sodium sulfide (NaS) (space group Cmce, #64), +2.25% shear strain between [100] and [010]; vdW-DF-cx; effective mass of electrons 0.64 m_0
C₅H₅NO₃S (space group P2₁/c, #14), at 4 GPa; LDA; effective mass of electrons 1.69 m_0
C₁₄H₄S₁₂ (space group P1̄, #2); r2SCAN; effective mass of electrons 2.42 m_0
copper cobalt iodide (Cu₂CoI₄) (space group Fmm2, #42); PBEsol (remark: doubtful: the gap is so narrow that the bands may be inverted); effective mass of electrons 1.30 m_0
Hf₂SnGeO₈ (space group I4̄m2, #119), +1.5% shear strain between [110] and [001]; vdW-DF2; effective mass of electrons 0.44 m_0
ordered RbTe₀.₇₅Se₀.₂₅ (space group Pm, #6), -1.5% biaxial strain in the (001) plane; PBEsol (remark: doubtful); effective mass of electrons 0.82 m_0
Cd₅OTe₄ (space group I4̄m2, #119), at 1.5 GPa; r2SCAN; effective mass of electrons 0.09 m_0
ZrGeO₄ (space group P4/nbm, #125), -1% biaxial strain in the (001) plane; r2SCAN; effective mass of electrons 1.12 m_0
MgCdZnTe3 (space group P63mc); BLYP; effective mass of electrons 0.09 m_0
C₈H₄Cr₂Te₈P₂ (space group Cmce, #64); r2SCAN (remark: doubtful); effective mass of electrons 0.65 m_0
MgCd3Se3Te (space group Amm2), on the lattice of MgZn3Se3Te; r2SCAN (remark: doubtful: a control may not isolate what it is meant to, or may not be quite as described); effective mass of electrons 0.15 m_0
yttrium lanthanum oxide (YLa₃O₆) (space group R3̄, #148); PBEsol; effective mass of electrons 0.58 m_0